formula, space group, system, theory, K0 [GPa]
CdSnTe2, P4/mmm, on the lattice of PbSnTe2, PBEsol, 29
MgYAu₂, Amm2, -, PBEsol, 82
MoPd₄, R3̄m, -, HSE06, 200
wurtsalt ZnZrN2, P3m1, -, PET-MAD-S 1.6 (machine-learned potential), 196
Hf₆GeAs₂, P6̄2m, ordered P6̄2m structure with 42% unlike-atom pairs, PET-MAD-S 1.6 (machine-learned potential), 132
RbNbO₃ (rubidium niobate), R3m, cell parameters taken from KNbO₃, r2SCAN, 147
ScCuTe₂, R3̄m, -, r2SCAN, 62
RhSn₂, Fm3̄m, -, LDA, 122
Hf₂Mn₃Ga, R3̄m, -, PET-OMat-S (machine-learned potential), 153
Ba2WInO6, Fm-3m, -, optPBE-vdW, 144
In₆P₂AsSb₃, P3m1, -, SevenNet-l3i5 (machine-learned potential), 43
Nb₅Co₂, I4/mmm, -, PBEsol, 196
NaMg₂InSe₄, Aem2, -, PET-MAD-S 1.6+D3(BJ) (machine-learned potential), 40
Pd₃Cd, Pm3̄m, -, r2SCAN, 154
SrAg2Pt, Cmcm, -, PBEsol, 72
Ca₂OsBiO₆, R3̄, -, r2SCAN, 135